DFT results

Calculations on CoPS (P213) with PBEsol+DMFT yield a largest lasting magnetic moment of any d shell in the paramagnetic regime of 0.043 Bohr magnetons and a largest unscreened (instantaneous) d-shell local moment of 1.313 Bohr magnetons.
With PBEsol+DMFT, we obtain for MnIrPtAl (F-43m) a largest lasting magnetic moment of any d shell in the paramagnetic regime of 3.864 Bohr magnetons and a largest unscreened (instantaneous) d-shell local moment of 3.974 Bohr magnetons.
Calculations on MgHfPd2 (Fm-3m) with PBEsol+DMFT yield a largest lasting magnetic moment of any d shell in the paramagnetic regime of 0.000 Bohr magnetons, a largest unscreened (instantaneous) d-shell local moment of 0.717 Bohr magnetons and a QP mass enhancement of 1.007.
Calculations on Ni2BiPO7 (Cm) (on the lattice of Ni2VPO7) with PBEsol+DMFT yield a largest lasting magnetic moment of any d shell in the paramagnetic regime of 1.880 Bohr magnetons and a largest unscreened (instantaneous) d-shell local moment of 1.916 Bohr magnetons.
With PBEsol+DMFT, we obtain for Cu2MnSnTeSe3 (Cm) a largest lasting magnetic moment of any d shell in the paramagnetic regime of 4.409 Bohr magnetons and a largest unscreened (instantaneous) d-shell local moment of 4.457 Bohr magnetons.
With PBEsol+DMFT, we obtain for V2IrC (R-3m) a largest lasting magnetic moment of any d shell in the paramagnetic regime of 0.126 Bohr magnetons, a largest unscreened (instantaneous) d-shell local moment of 1.758 Bohr magnetons and a QP mass enhancement of 1.147.
With PBEsol+DMFT, we obtain for SrTiPd2Al (I-4m2) (same cell size and shape as SrScPd2Al) a largest lasting magnetic moment of any d shell in the paramagnetic regime of 0.691 Bohr magnetons, a largest unscreened (instantaneous) d-shell local moment of 1.768 Bohr magnetons and a QP mass enhancement of 1.375.
Calculations on Nb (Pm-3n) with PBEsol+DMFT yield a largest lasting magnetic moment of any d shell in the paramagnetic regime of 0.189 Bohr magnetons, a largest unscreened (instantaneous) d-shell local moment of 1.763 Bohr magnetons and a QP mass enhancement of 1.135.
Calculations on TiCuZnAl (Pmmm) with PBEsol+DMFT yield a largest lasting magnetic moment of any d shell in the paramagnetic regime of 0.288 Bohr magnetons, a largest unscreened (instantaneous) d-shell local moment of 1.730 Bohr magnetons and a QP mass enhancement of 1.198.
With PBEsol+DMFT, we obtain for Co6ZnGaPb4 (P6/mmm) a largest lasting magnetic moment of any d shell in the paramagnetic regime of 0.580 Bohr magnetons, a largest unscreened (instantaneous) d-shell local moment of 1.463 Bohr magnetons and a QP mass enhancement of 1.973.
With PBEsol+DMFT, we obtain for TiPtHg (P4/nmm) (under +3.6% shear between [100] and [001]) a largest lasting magnetic moment of any d shell in the paramagnetic regime of 0.231 Bohr magnetons, a largest unscreened (instantaneous) d-shell local moment of 1.626 Bohr magnetons and a QP mass enhancement of 1.186.
Calculations on MgV2Se4 (C2/m) with PBEsol+DMFT yield a largest lasting magnetic moment of any d shell in the paramagnetic regime of 0.993 Bohr magnetons, a largest unscreened (instantaneous) d-shell local moment of 2.059 Bohr magnetons and a QP mass enhancement of 2.204.
With PBEsol+DMFT, we obtain for LuCoBN (P4/nmm) a largest lasting magnetic moment of any d shell in the paramagnetic regime of 0.114 Bohr magnetons, a largest unscreened (instantaneous) d-shell local moment of 1.415 Bohr magnetons and a QP mass enhancement of 1.318.
With PBEsol+DMFT, we obtain for L12 Ni3Fe ((001) biaxial strain, ε∥ = +2.4%, ε⊥ = 0) a largest lasting magnetic moment of any d shell in the paramagnetic regime of 2.630 Bohr magnetons and a largest unscreened (instantaneous) d-shell local moment of 2.819 Bohr magnetons.
With PBEsol+DMFT, we obtain for Fe2CoGe (P4/mmm) a largest lasting magnetic moment of any d shell in the paramagnetic regime of 1.697 Bohr magnetons and a largest unscreened (instantaneous) d-shell local moment of 2.258 Bohr magnetons.
With PBEsol+DMFT, we obtain for La3RuZn2 (P4/mmm) a largest lasting magnetic moment of any d shell in the paramagnetic regime of 0.190 Bohr magnetons, a largest unscreened (instantaneous) d-shell local moment of 1.506 Bohr magnetons and a QP mass enhancement of 1.062.